Relaxed structures from a DFT study of Ru(acac)2(CO) adsorbed on Al/Ru-terminated RuAl(110)

They can include metastable forms and reference structures, such as a clean host or a free molecule. Learned potentials proposed many of the starting structures, and made any amorphous part.

A slab (Al56C11H14O5Ru57), relaxed in rev-vdW-DF2 with the first 56 atoms held:
143
Lattice="14.6617 0 0 -4.8872 12.0953 0 0 0 25" pbc="T T F"
Al 3.665 0 6
Al 10.996 0 6
Ru 1.222 0.864 6
Ru 8.553 0.864 6
Al 6.109 1.728 6
Al 13.44 1.728 6
Ru 3.665 2.592 6
Ru 10.996 2.592 6
Al 1.222 3.456 6
Al 8.553 3.456 6
Ru -1.222 4.32 6
Ru 6.109 4.32 6
Al 3.665 5.184 6
Al 10.996 5.184 6
Ru 1.222 6.048 6
Ru 8.553 6.048 6
Al -1.222 6.912 6
Al 6.109 6.912 6
Ru 3.665 7.776 6
Ru 10.996 7.776 6
Al 1.222 8.639 6
Al 8.553 8.639 6
Ru -1.222 9.503 6
Ru 6.109 9.503 6
Al -3.665 10.367 6
Al 3.665 10.367 6
Ru 1.222 11.231 6
Ru 8.553 11.231 6
Al 0 0 8.116
Al 7.331 0 8.116
Ru 4.887 0.864 8.116
Ru 12.218 0.864 8.116
Al 2.444 1.728 8.116
Al 9.774 1.728 8.116
Ru 0 2.592 8.116
Ru 7.331 2.592 8.116
Al 4.887 3.456 8.116
Al 12.218 3.456 8.116
Ru 2.444 4.32 8.116
Ru 9.774 4.32 8.116
Al 0 5.184 8.116
Al 7.331 5.184 8.116
Ru -2.444 6.048 8.116
Ru 4.887 6.048 8.116
Al 2.444 6.912 8.116
Al 9.774 6.912 8.116
Ru 0 7.776 8.116
Ru 7.331 7.776 8.116
Al -2.444 8.639 8.116
Al 4.887 8.639 8.116
Ru 2.444 9.503 8.116
Ru 9.774 9.503 8.116
Al 0 10.367 8.116
Al 7.331 10.367 8.116
Ru -2.444 11.231 8.116
Ru 4.887 11.231 8.116
Ru 1.216 0.856 10.223
Ru 8.547 0.855 10.248
Al 13.431 1.716 10.192
Ru 11.008 2.607 10.181
Al 1.237 3.455 10.212
Al 8.55 3.455 10.192
Ru -1.205 4.305 10.217
Al 3.662 5.168 10.206
Al 11.026 5.197 10.198
Ru 1.226 6.037 10.234
Ru 8.577 6.049 10.192
Al -1.228 6.894 10.194
Al 6.137 6.921 10.187
Ru 3.68 7.762 10.217
Ru 10.989 7.786 10.207
Al 1.226 8.634 10.187
Al 8.536 8.628 10.194
Ru -1.241 9.489 10.218
Ru 6.102 9.513 10.21
Al -3.657 10.369 10.227
Al 3.668 10.361 10.221
Ru 1.22 11.246 10.216
Ru 8.537 11.21 10.189
Al 6.1 12.088 10.223
Al 6.127 1.742 10.303
Ru 3.693 2.571 10.252
Ru 6.105 4.322 10.255
Al -1.242 12.074 10.267
Al 9.812 1.791 12.241
Al 0.008 10.347 12.242
Al 9.745 12.058 12.233
Ru 12.224 0.886 12.289
Al 2.311 1.743 12.269
Ru -0.094 2.638 12.276
Al 12.182 3.487 12.331
Ru 9.802 4.381 12.263
Al 7.359 5.22 12.272
Ru -2.429 6.068 12.314
Ru 4.882 6.167 12.255
Al 9.778 6.922 12.345
Ru -0.042 7.789 12.276
Ru 7.33 7.789 12.309
Al -2.496 8.638 12.341
Al 4.908 8.71 12.331
Ru 2.44 9.444 12.279
Ru 9.704 9.477 12.275
Al 7.277 10.401 12.322
Al 2.356 12.075 12.349
Ru 4.788 0.878 12.388
Al 4.941 3.578 12.417
Ru 2.437 4.359 12.432
Al -0.005 5.205 12.361
Al 2.399 6.905 12.358
Ru 4.848 11.25 12.355
Ru 7.423 2.644 12.48
Ru -2.494 11.178 12.522
O 8.31 0.098 13.899
O 1.788 1.527 14.221
C 8.374 1.486 14.224
Ru 3.607 2.47 14.239
C 1.54 0.169 14.405
O 5.296 3.683 14.387
C 2.54 4.25 14.385
C 7.049 2.014 14.487
C 6.667 3.397 14.485
O 4.543 0.614 14.652
H 14.066 0.562 14.685
H 6.277 1.272 14.677
H 10.495 1.362 14.73
C -2.319 11.317 14.735
C -0.928 11.549 14.841
H 7.013 5.48 14.97
H 0.973 10.53 15.019
C 9.556 1.783 15.13
C -4.661 12.079 15.145
H 8.436 4.438 15.226
H -2.669 10.381 15.178
H 9.704 11.021 15.186
H 9.704 2.858 15.286
C 7.343 4.48 15.295
H -0.454 9.483 15.319
C -0.042 10.494 15.444
O 2.277 4.662 15.47
H 9.363 1.298 16.103
H 0.361 0.372 16.17
H 7.04 4.362 16.352
H 0.049 10.709 16.524

A slab (Al56C11H14O5Ru57), relaxed in rev-vdW-DF2 with the first 56 atoms held:
143
Lattice="14.6617 0 0 -4.8872 12.0953 0 0 0 25" pbc="T T F"
Al 3.665 0 6
Al 10.996 0 6
Ru 1.222 0.864 6
Ru 8.553 0.864 6
Al 6.109 1.728 6
Al 13.44 1.728 6
Ru 3.665 2.592 6
Ru 10.996 2.592 6
Al 1.222 3.456 6
Al 8.553 3.456 6
Ru -1.222 4.32 6
Ru 6.109 4.32 6
Al 3.665 5.184 6
Al 10.996 5.184 6
Ru 1.222 6.048 6
Ru 8.553 6.048 6
Al -1.222 6.912 6
Al 6.109 6.912 6
Ru 3.665 7.776 6
Ru 10.996 7.776 6
Al 1.222 8.639 6
Al 8.553 8.639 6
Ru -1.222 9.503 6
Ru 6.109 9.503 6
Al -3.665 10.367 6
Al 3.665 10.367 6
Ru 1.222 11.231 6
Ru 8.553 11.231 6
Al 0 0 8.116
Al 7.331 0 8.116
Ru 4.887 0.864 8.116
Ru 12.218 0.864 8.116
Al 2.444 1.728 8.116
Al 9.774 1.728 8.116
Ru 0 2.592 8.116
Ru 7.331 2.592 8.116
Al 4.887 3.456 8.116
Al 12.218 3.456 8.116
Ru 2.444 4.32 8.116
Ru 9.774 4.32 8.116
Al 0 5.184 8.116
Al 7.331 5.184 8.116
Ru -2.444 6.048 8.116
Ru 4.887 6.048 8.116
Al 2.444 6.912 8.116
Al 9.774 6.912 8.116
Ru 0 7.776 8.116
Ru 7.331 7.776 8.116
Al -2.444 8.639 8.116
Al 4.887 8.639 8.116
Ru 2.444 9.503 8.116
Ru 9.774 9.503 8.116
Al 0 10.367 8.116
Al 7.331 10.367 8.116
Ru -2.444 11.231 8.116
Ru 4.887 11.231 8.116
Al 6.075 6.872 10.14
Al 3.669 0.003 10.21
Ru 8.543 0.841 10.228
Ru 1.228 0.881 10.202
Al 6.101 1.709 10.2
Al 13.439 1.753 10.216
Ru 3.666 2.591 10.209
Ru 10.976 2.593 10.216
Al 1.226 3.466 10.202
Al 8.554 3.455 10.203
Ru -1.214 4.34 10.217
Ru 6.098 4.289 10.19
Al 3.668 5.181 10.206
Ru 1.231 6.053 10.199
Al -1.207 6.921 10.192
Ru 3.651 7.774 10.191
Al 1.221 8.643 10.2
Al 8.557 8.651 10.187
Ru -1.215 9.514 10.207
Al -3.652 10.391 10.181
Al 3.676 10.365 10.227
Ru 1.222 11.223 10.204
Ru 8.541 11.258 10.234
Al 6.072 12.082 10.249
Al 10.99 5.166 10.279
Ru 8.567 6.072 10.297
Ru 11.003 7.777 10.278
Ru 6.124 9.487 10.26
Al 0.008 0.086 12.325
Ru 4.886 0.876 12.309
Ru 12.18 0.915 12.293
Al 9.725 1.737 12.296
Ru 0.047 2.631 12.307
Ru 7.296 2.563 12.28
Al 12.244 3.416 12.281
Ru 2.459 4.318 12.302
Al 7.313 5.116 12.264
Al 0.057 5.217 12.319
Ru 4.921 6.053 12.28
Al 2.464 6.898 12.334
Ru 0.007 7.799 12.275
Ru 7.259 7.777 12.252
Al 4.83 8.631 12.269
Ru 2.408 9.496 12.293
Al -0.014 10.387 12.348
Al 7.334 10.447 12.341
Ru -2.434 11.247 12.286
Al 2.42 12.08 12.332
Al 2.459 1.729 12.351
Al 4.879 3.466 12.354
Ru -2.363 5.926 12.37
Al 9.844 7.049 12.444
Al -2.414 8.66 12.362
Ru 9.793 9.596 12.365
Ru 9.748 4.309 12.49
Ru 4.86 11.214 12.61
O 11.284 7.116 13.835
O 8.719 6.788 13.938
C 8.938 5.444 14.341
Ru 7.909 8.884 14.316
C 9.892 9.55 14.31
O 7.305 10.807 14.288
C 11.504 5.875 14.375
C 10.311 5.001 14.459
C 5.998 11.313 14.466
H 11.672 1.224 14.711
C 4.923 10.398 14.776
H 6.88 5.134 14.978
H 10.454 4.127 15.108
H 3.994 10.862 15.124
C 10.983 0.521 15.227
H 10.001 1.006 15.324
C 7.909 4.958 15.331
H -1.275 6.441 15.254
O 6.178 8.398 15.328
C 5.085 9.056 15.271
O 10.416 9.732 15.364
H 8.029 3.884 15.527
C -2.152 5.827 15.496
H 3.896 7.308 15.618
H 2.948 8.832 15.551
H -1.822 4.795 15.68
C 3.89 8.375 15.882
H 11.402 0.328 16.232
H 8.034 5.518 16.276
H 12.045 6.217 16.42
H 3.958 8.45 16.98

A slab (Al56C11H14O5Ru57), relaxed in rev-vdW-DF2 with the first 56 atoms held:
143
Lattice="14.6617 0 0 -4.8872 12.0953 0 0 0 25" pbc="T T F"
Al 3.665 0 6
Al 10.996 0 6
Ru 1.222 0.864 6
Ru 8.553 0.864 6
Al 6.109 1.728 6
Al 13.44 1.728 6
Ru 3.665 2.592 6
Ru 10.996 2.592 6
Al 1.222 3.456 6
Al 8.553 3.456 6
Ru -1.222 4.32 6
Ru 6.109 4.32 6
Al 3.665 5.184 6
Al 10.996 5.184 6
Ru 1.222 6.048 6
Ru 8.553 6.048 6
Al -1.222 6.912 6
Al 6.109 6.912 6
Ru 3.665 7.776 6
Ru 10.996 7.776 6
Al 1.222 8.639 6
Al 8.553 8.639 6
Ru -1.222 9.503 6
Ru 6.109 9.503 6
Al -3.665 10.367 6
Al 3.665 10.367 6
Ru 1.222 11.231 6
Ru 8.553 11.231 6
Al 0 0 8.116
Al 7.331 0 8.116
Ru 4.887 0.864 8.116
Ru 12.218 0.864 8.116
Al 2.444 1.728 8.116
Al 9.774 1.728 8.116
Ru 0 2.592 8.116
Ru 7.331 2.592 8.116
Al 4.887 3.456 8.116
Al 12.218 3.456 8.116
Ru 2.444 4.32 8.116
Ru 9.774 4.32 8.116
Al 0 5.184 8.116
Al 7.331 5.184 8.116
Ru -2.444 6.048 8.116
Ru 4.887 6.048 8.116
Al 2.444 6.912 8.116
Al 9.774 6.912 8.116
Ru 0 7.776 8.116
Ru 7.331 7.776 8.116
Al -2.444 8.639 8.116
Al 4.887 8.639 8.116
Ru 2.444 9.503 8.116
Ru 9.774 9.503 8.116
Al 0 10.367 8.116
Al 7.331 10.367 8.116
Ru -2.444 11.231 8.116
Ru 4.887 11.231 8.116
Ru 1.216 0.861 10.222
Ru 8.554 0.852 10.245
Al 13.428 1.711 10.19
Ru 3.688 2.569 10.245
Ru 11.006 2.606 10.182
Al 1.24 3.454 10.213
Al 8.549 3.454 10.2
Ru -1.205 4.301 10.22
Al 3.66 5.161 10.213
Al 11.025 5.197 10.204
Ru 1.226 6.036 10.232
Ru 8.575 6.047 10.192
Al -1.229 6.889 10.195
Al 6.14 6.92 10.187
Ru 3.683 7.757 10.216
Ru 10.99 7.787 10.206
Al 1.234 8.629 10.184
Al 8.537 8.627 10.197
Ru -1.224 9.485 10.231
Ru 6.105 9.512 10.208
Al -3.646 10.371 10.23
Al 3.67 10.355 10.221
Ru 1.22 11.233 10.209
Ru 8.543 11.209 10.19
Al 6.106 12.087 10.222
Al 6.139 1.74 10.262
Ru 6.103 4.321 10.257
Al -1.242 12.064 10.252
Al 9.805 1.798 12.246
Al 9.755 12.058 12.235
Ru 12.223 0.886 12.291
Ru 4.795 0.958 12.321
Al 2.285 1.74 12.298
Ru -0.113 2.637 12.271
Al 12.166 3.492 12.335
Ru 9.794 4.381 12.27
Al 7.359 5.209 12.278
Ru -2.427 6.074 12.317
Ru 4.89 6.174 12.254
Al 9.779 6.925 12.345
Ru -0.037 7.814 12.269
Ru 7.33 7.784 12.312
Al -2.5 8.649 12.338
Al 4.907 8.714 12.327
Ru 2.429 9.428 12.278
Ru 9.711 9.485 12.274
Al 0.012 10.408 12.294
Al 7.279 10.396 12.321
Ru 4.848 11.248 12.349
Al 2.345 12.055 12.315
Al 4.923 3.611 12.446
Ru 2.429 4.33 12.448
Al -0.002 5.217 12.363
Al 2.402 6.881 12.361
Ru 7.389 2.616 12.48
Ru -2.455 11.198 12.531
O 8.277 0.043 13.874
C 8.317 1.416 14.229
O 1.814 1.459 14.255
Ru 3.622 2.393 14.268
C 1.607 0.091 14.421
O 5.27 3.629 14.419
C 2.49 4.231 14.369
C 6.984 1.933 14.46
C 6.628 3.321 14.516
H 6.191 1.196 14.611
H 14.124 0.408 14.723
C -2.189 11.296 14.746
H 10.422 1.289 14.764
H 6.982 5.378 15.052
H -2.503 10.305 15.086
C 9.48 1.707 15.159
H 8.419 4.343 15.236
H 9.818 10.871 15.17
C -4.583 11.939 15.16
H 9.627 2.779 15.333
C 7.328 4.374 15.341
C -0.925 11.696 15.293
O 4.384 0.801 15.371
O 2.289 4.532 15.499
H -0.341 9.634 15.635
H 1.006 10.82 15.64
C -0.044 10.651 15.923
H 9.273 1.209 16.123
H 0.431 0.202 16.198
H 7.06 4.224 16.402
H -0.108 10.747 17.019

A slab (Al56C11H14O5Ru57), relaxed in rev-vdW-DF2 with the first 56 atoms held:
143
Lattice="14.6617 0 0 -4.8872 12.0953 0 0 0 25" pbc="T T F"
Al 3.665 0 6
Al 10.996 0 6
Ru 1.222 0.864 6
Ru 8.553 0.864 6
Al 6.109 1.728 6
Al 13.44 1.728 6
Ru 3.665 2.592 6
Ru 10.996 2.592 6
Al 1.222 3.456 6
Al 8.553 3.456 6
Ru -1.222 4.32 6
Ru 6.109 4.32 6
Al 3.665 5.184 6
Al 10.996 5.184 6
Ru 1.222 6.048 6
Ru 8.553 6.048 6
Al -1.222 6.912 6
Al 6.109 6.912 6
Ru 3.665 7.776 6
Ru 10.996 7.776 6
Al 1.222 8.639 6
Al 8.553 8.639 6
Ru -1.222 9.503 6
Ru 6.109 9.503 6
Al -3.665 10.367 6
Al 3.665 10.367 6
Ru 1.222 11.231 6
Ru 8.553 11.231 6
Al 0 0 8.116
Al 7.331 0 8.116
Ru 4.887 0.864 8.116
Ru 12.218 0.864 8.116
Al 2.444 1.728 8.116
Al 9.774 1.728 8.116
Ru 0 2.592 8.116
Ru 7.331 2.592 8.116
Al 4.887 3.456 8.116
Al 12.218 3.456 8.116
Ru 2.444 4.32 8.116
Ru 9.774 4.32 8.116
Al 0 5.184 8.116
Al 7.331 5.184 8.116
Ru -2.444 6.048 8.116
Ru 4.887 6.048 8.116
Al 2.444 6.912 8.116
Al 9.774 6.912 8.116
Ru 0 7.776 8.116
Ru 7.331 7.776 8.116
Al -2.444 8.639 8.116
Al 4.887 8.639 8.116
Ru 2.444 9.503 8.116
Ru 9.774 9.503 8.116
Al 0 10.367 8.116
Al 7.331 10.367 8.116
Ru -2.444 11.231 8.116
Ru 4.887 11.231 8.116
Al 11.005 0.014 10.198
Ru 1.204 0.864 10.198
Ru 8.557 0.876 10.229
Al 6.13 1.747 10.223
Al 13.417 1.715 10.197
Ru 10.984 2.603 10.212
Al 1.231 3.458 10.204
Al 8.541 3.46 10.204
Ru -1.232 4.305 10.186
Ru 6.076 4.335 10.224
Al 11.004 5.193 10.203
Ru 1.21 6.061 10.237
Ru 8.558 6.054 10.202
Al -1.222 6.922 10.222
Ru 3.67 7.779 10.207
Ru 10.999 7.79 10.198
Al 8.533 8.631 10.23
Al 1.215 8.651 10.221
Ru -1.22 9.496 10.211
Ru 6.116 9.517 10.223
Al -3.651 10.376 10.201
Al 3.661 10.379 10.183
Ru 1.21 11.248 10.217
Ru 8.562 11.219 10.208
Al -1.248 12.087 10.19
Ru 3.684 2.588 10.265
Al 3.625 5.174 10.27
Al 6.124 6.941 10.265
Al 7.38 5.199 12.237
Ru 4.893 0.756 12.256
Ru 12.221 0.843 12.314
Al 2.412 1.718 12.29
Ru -0.041 2.53 12.27
Al 12.23 3.44 12.336
Ru 9.826 4.289 12.278
Al -0.022 5.113 12.253
Ru -2.435 6.032 12.295
Ru 4.929 5.989 12.312
Al 9.796 6.908 12.264
Al 2.522 6.957 12.286
Al -2.401 8.617 12.325
Al 4.904 8.601 12.289
Ru 9.824 9.5 12.278
Ru 2.46 9.588 12.273
Al -0.017 10.307 12.325
Al 7.372 10.36 12.338
Ru -2.441 11.229 12.314
Ru 4.922 11.192 12.276
Al 9.78 12.069 12.345
Al 7.376 0.038 12.354
Al 9.803 1.693 12.353
Ru 7.39 2.581 12.449
Al 4.906 3.352 12.434
Ru 0.031 7.765 12.353
Ru 2.389 4.298 12.487
Ru 7.367 7.808 12.498
O 1.53 6.89 13.871
C 1.536 5.524 14.242
O 4.605 3.324 14.331
C 7.276 2.619 14.407
Ru 6.363 4.478 14.354
C 2.888 5.03 14.426
C 3.24 3.639 14.47
H 3.683 5.777 14.548
O 8.176 5.286 14.833
H -0.552 5.622 14.818
C 7.431 7.575 14.826
C 8.415 6.538 14.985
H 2.918 1.591 15.059
H 7.789 8.576 15.083
C 0.401 5.214 15.197
H 10.536 6.193 15.159
C 6.074 7.318 15.232
H 1.498 2.632 15.32
O 5.55 6.157 15.297
H 10.051 7.916 15.333
C 2.592 2.601 15.356
H 0.268 4.141 15.37
H 5.6 9.427 15.427
O 7.486 2.121 15.465
C 9.767 6.877 15.547
H 4.186 8.321 15.51
C 5.245 8.449 15.777
H 0.617 5.713 16.159
H 2.927 2.763 16.396
H 9.718 6.745 16.643
H 5.315 8.422 16.877
